First-principles data

According to DFT-HSE06, Ca on Al's site next to Ge on Al's site in α-Al2O3 in R-3c (charge +2, spin 1, about C1 symmetry, nucleus: O with 4 Al at 1.87 to 2.19 Å and 1 O at 2.14 Å, with the most spin) has an isotropic ¹⁷O hyperfine coupling a of -28.3 MHz, an axial ¹⁷O hyperfine coupling b (A∥ = a + 2b) of -43.2 MHz, a quadrupole coupling eQVzz/h of ¹⁷O of -9.08 MHz, a field-gradient asymmetry η of 0.36, a net spin on the atom (in its Voronoi cell) of 0.526 electrons and a net s spin on the atom (in its PAW sphere) of 0.011 electrons.

According to r2SCAN on HSE06 geometries, the vacancy-Ba pair (V(O)–Ba(Hf)) in m-hafnium oxide (charge -3, spin 1/2, on the O site with 3 Hf at a mean 2.08 Å, about C1 symmetry, nucleus: O with 3 Hf at 2.06 to 2.11 Å, 3.69 Å from the atom with the most spin) (remark: in a test radical the isotropic part was over 25% off the all-electron value) has an isotropic ¹⁷O hyperfine coupling a of -27.8 MHz and an axial ¹⁷O hyperfine coupling b (A∥ = a + 2b) of -4.62 MHz.

At the r2SCAN on HSE06 geometries level, Te at the O position in monoclinic zirconia (charge +1, spin 1/2, on the O site with 3 Zr at a mean 2.09 Å, about C1 symmetry, nucleus: O with 4 Zr at 2.18 to 2.30 Å and 1 O at 2.51 Å, 2.88 Å from the atom with the most spin) (remark: this charge is never the stable one; in a test radical the isotropic part was over 25% off the all-electron value) shows an isotropic ¹⁷O hyperfine coupling a of -30.1 MHz and an axial ¹⁷O hyperfine coupling b (A∥ = a + 2b) of -7.23 MHz.